Calculated properties

[DD-PBE0] +2 charge state of a peroxide created by self-trapping of holes in a-Ga-Zn-O (Ga-to-Zn ratio of 1 to 5) (remark: a learned potential made the glass; not checked against measurements, and a related check on crystals missed): SD of ε(+2/0) over sites at the valence band top = 0.13 eV, σ[ε(+2/0) − Ev] across sites at the VBM = 0.12 eV
[DFT-r2SCAN] amorphous In-Ga-O with In:Ga = 3:1, In atom (bonded to 5 O at 2.09 to 2.25 Å), quenched sample no. 1, free of defects (remark: such values missed their lab check, which had only other elements; a learned potential made the glass): ¹¹⁵In quadrupolar coupling constant C_Q = 175 MHz, η (EFG) = 0.62
[ωB97M-V//r²SCAN+rVV10] amorphous Ta2O5 with 4.7 OH per nm², inhibitor layer of butylphosphonic acid (bound by BuPO3H2 + OH* → PC4H10O3* + H2O), 1.27 nm² cell (remark: r2SCAN+rVV10 missed its lab check on layers' densities and losses; one patch of a glass that a learned potential made; sensitive to the site; the slab has a lower form): θ_sat, until sites run out or further molecules gain over 1.2 eV less than the first = 4.7 molecules per nm²
[CCSD(T)//ωB97X-D3(BJ)] gaseous NOI, name: iodooxonitrogen (remark: not checked against measurements): vertical IE = 9.64 eV, adiabatic ionisation energy = 9.19 eV, vertical electron affinity (VEA) = 1.44 eV, adiabatic electron affinity (optimised anion fragmented but still loosely held together) = 2.44 eV
[HSE06 on r²SCAN geometries] amorphous multicomponent oxide with In, Ga and Zn cations in a mole ratio of 1:1:2, O atom (neighbours Ga at 1.85 Å (which has 3 O), Zn at 2.00 Å (4 O), Zn at 2.12 Å (5 O), In at 2.26 Å (6 O); 3.03 Å from the defect) at an O vacancy (charge +1; the missing O was bonded to 2 In, 1 Ga and 1 Zn; nearest metals Ga at 1.9 Å, In at 2.1 Å, Zn at 2.5 Å, In at 2.7 Å and Ga at 3.0 Å) (remark: a learned potential made the glass; this form is never the stable one in HSE06): s contribution to the local spin moment in the PAW sphere = 0.005 electrons, p component of the local spin magnetization in the PAW sphere = 0.039 electrons
[one-shot HSE06 on r²SCAN+rVV10 orbitals and geometries] free-standing (01-11) film of 6 cation layers cut from hexagonal (P-3m1) La2O3, indexed with a = 3.9 Å, b = 3.9 Å, c = 6.1 Å, (2×1) slab, each surface with 1 adsorbed NH3 per 55 Å² (remark: not checked against measurements; sensitive to the arrangement of H; the k-mesh can miss a band edge): EA (bulk band edge, mean of both faces) = 0.39 eV
[harmonic transition-state theory on r²SCAN+rVV10//rev-vdW-DF2] the reaction CHNH* → CH* + NH* on Cu(111) (remark: the same calculation in rev-vdW-DF2 missed its lab check on barriers): decadic logarithm of the forward rate coefficient in s⁻¹ at 200 °C = -2.3, decadic logarithm of the forward rate coefficient in s⁻¹ at 300 °C = 0.2, decadic logarithm of the forward rate coefficient in s⁻¹ at 400 °C = 2.0, log10(k_rev/s⁻¹) at 300 °C, per site at unit coverages = 5.9
[r²SCAN-D4//ωB97X-D3(BJ)] gas-phase dissociative ionization e⁻ + GeH2(SMe2) → GeH2⁺ (as loosely held pieces) + Me2S + 2 e⁻ (remark: not checked against measurements): 0 K thermochemical limit for the reaction = 10.06 eV